First-principles data

ordered Ga0.5Al1.5O3 [R3, rhombohedral], under uniaxial strain of -3% in the [0001] direction, other dimensions fixed / WC (remark: doubtful: it includes the strain energy of another functional's geometry) / energy relative to the unstrained cell: 5.891 meV/atom
HfCoNiSi2 [I-4m2], -1.2% biaxial strain in the (001) plane / PET-OMat-S (machine-learned potential) / energy relative to the unstrained cell: 2.859 meV/atom / mean in-plane stress, positive in tension: -2.877 GPa
2H-ScCuO2 [P63/mmc], +1.6% biaxial strain in the (0001) plane / PET-OMat-S (machine-learned potential) / energy relative to the unstrained cell: 4.608 meV/atom / mean in-plane stress, positive in tension: 3.444 GPa
ordered Cd0.5Zn0.5S0.5Se0.5 [P3m1, trigonal], (0001) in-plane biaxial strain of -1% / DFT (LDA) / energy relative to the unstrained cell: 1.874 meV/atom / mean in-plane stress, positive in tension: -1.223 GPa
Co6PdGaN2 [P4/mmm], +1.5% shear strain between [110] and [001] / MACE-MPA-0 (machine-learned potential) / energy relative to the unstrained cell: 0.448 meV/atom / shear stress: 0.953 GPa
Nb2WMo2 [R-3m, rhombohedral], (0001) in-plane biaxial strain of -3% / PET-OMAD-S (machine-learned potential) / energy relative to the unstrained cell: 24.45 meV/atom / mean in-plane stress, positive in tension: -8.271 GPa
In7N2P3As2 [Cm], -1.5% biaxial strain in the (010) plane, other dimensions held / MACE-MPA-0+D3(BJ) (machine-learned potential) / energy relative to the unstrained cell: 5.795 meV/atom / mean in-plane stress, positive in tension: -2.758 GPa
ScTaInC [P63mc], +0.8% biaxial strain in the (0001) plane / PET-OMAD-S (machine-learned potential) / energy relative to the unstrained cell: 1.654 meV/atom / mean in-plane stress, positive in tension: 2.006 GPa